vertical HfSeS/MoTe2 heterostructure of monolayers by r²SCAN+rVV10 with HSE06 band edges (remark: this method failed a lab check: barrier for holes) => hole barrier from the lower sheet into the upper 0.980 eV
vertical PtSSe/ZrSeS heterostructure of monolayers by r²SCAN+rVV10 with HSE06 band edges (remark: this method failed a lab check: barrier for holes) => hole barrier from the lower sheet into the upper -0.193 eV
vertical SbI3/In2Se3-oct heterostructure of monolayers by r²SCAN+rVV10 with HSE06 band edges (remark: this method failed a lab check: barrier for holes) => hole barrier from the lower sheet into the upper -0.387 eV
vertical PtTeSe/W0.5Mo0.5S2 heterostructure of monolayers by r²SCAN+rVV10 with HSE06 band edges (remark: this method failed a lab check: barrier for holes) => hole barrier from the lower sheet into the upper -0.426 eV
vertical MgCl2/PtSeS heterostructure of monolayers by r²SCAN+rVV10 with HSE06 band edges (remark: this method failed a lab check: barrier for holes) => hole barrier from the lower sheet into the upper 2.48 eV
vertical PtS2/W0.75Mo0.25Se2 heterostructure of monolayers by r²SCAN+rVV10 with HSE06 band edges (remark: this method failed a lab check: barrier for holes) => hole barrier from the lower sheet into the upper 1.48 eV
vertical W0.5Mo0.5S2/HfSe2 heterostructure of monolayers by r²SCAN+rVV10 with HSE06 band edges (remark: this method failed a lab check: barrier for holes) => hole barrier from the lower sheet into the upper 0.182 eV
vertical MoSe2/SiH heterostructure of monolayers by r²SCAN+rVV10 with HSE06 band edges (remark: this method failed a lab check: barrier for holes) => hole barrier from the lower sheet into the upper 0.0584 eV
vertical In2Se3-tet/GaS heterostructure of monolayers by r²SCAN+rVV10 with HSE06 band edges (remark: this method failed a lab check: barrier for holes) => hole barrier from the lower sheet into the upper -1.33 eV
vertical WSSe/ZnPS3 heterostructure of monolayers by r²SCAN+rVV10 with HSE06 band edges (remark: this method failed a lab check: barrier for holes) => hole barrier from the lower sheet into the upper -1.57 eV
vertical YOBr/BiITe heterostructure of monolayers by r²SCAN+rVV10 with HSE06 band edges (remark: this method failed a lab check: barrier for holes) => hole barrier from the lower sheet into the upper 2.27 eV
Mg(OH)2 on Mo0.75W0.25Se2 by r²SCAN+rVV10 with HSE06 band edges (remark: this method failed a lab check: barrier for holes) => hole barrier from the lower sheet into the upper 0.108 eV